InGaZnO$_4$ with an amorphous structure, Ga atom (neighbours O at 1.85, 1.85 and 1.87 Å; H at 1.61 Å; nearest metal Zn at 2.93 Å; 1.61 Å from the defect) at an O vacancy holding one H (charge -1; as H on metal; the missing O was bonded to 1 Ga and 2 Zn; nearest metals Ga at 1.7 Å, Zn at 1.9 Å, Zn at 2.1 Å, Ga at 3.2 Å and Ga at 3.6 Å)
functional: r2SCAN
remark: such values missed their lab check; a learned potential made the glass; it may ionize in a larger cell; metals trap two of the electrons, and in HSE06 such forms are almost never as stable as charge +1
NQCC C_Q for Ga-71: -8.5 MHz
quadrupolar asymmetry: 0.58